SevenNet-0 (machine-learned potential) predicts that Sr2HfNbO6 (I4/m) has a formation energy per atom of -3.1 eV/atom.
MACE-MPA-0 (machine-learned potential) gives Mo3Fe3Sn2 (Amm2) a formation energy per atom of 0.2 eV/atom.
PBE+D3(BJ) predicts that InB7P8 (Imm2) has a formation energy per atom of 0.3 eV/atom.
rSCAN predicts that InB4Ge (Pmmm) (remark: doubtful: it includes the strain energy of another functional's geometry) has a formation energy per atom of 0.6 eV/atom.
GGA-PBE gives TbMn2S4 (Cccm) a formation energy per atom of -1.3 eV/atom.
PET-OMat-S (machine-learned potential) predicts that KAgCl2 (P-3m1) has a formation energy per atom of -1.3 eV/atom.
GGA-PBE gives Pb2ZrNbO6 (R3m) a formation energy per atom of -2.2 eV/atom.
r²SCAN+rVV10 gives ordered Hf0.25Zr0.25Ti0.5O2 (Pmmm) a formation energy per atom of -3.5 eV/atom.
WC gives Cu2InGaO4 (P-3m1) a formation energy per atom of -1.2 eV/atom.
GGA-PBEsol gives MoCSi (I4mm) a formation energy per atom of 0.3 eV/atom.
GGA-PBEsol gives ordered Zr0.5Ti0.5O2 (P-4m2) a formation energy per atom of -3.2 eV/atom. Measurements on ZrTiO4 (Pbcn) find a formation enthalpy of -2024.1 kJ/mol (298 K).
PBE+D3(BJ) predicts that CaPb2 (P63/mmc) (remark: doubtful: it includes the strain energy of another functional's geometry) has a formation energy per atom of -0.3 eV/atom.
vdW-DF-C09 predicts that CoPtAgAl (P4mm) (remark: doubtful: it includes the strain energy of another functional's geometry) has a formation energy per atom of -0.1 eV/atom.
LDA predicts that gamma′-trinickel aluminide has a formation energy per atom of -0.5 eV/atom. As measured, Ni3Al (Pm-3m) has a formation enthalpy of -153 kJ/mol (298 K, Knudsen effusion mass spectrometry).
r²SCAN gives ordered InTe0.25Se0.5S0.25 (R3m) (remark: doubtful: it includes the strain energy of another functional's geometry) a formation energy per atom of -0.6 eV/atom.
SevenNet-l3i5 (machine-learned potential) gives PbSi5Ge6 (Cm) a formation energy per atom of 0.1 eV/atom.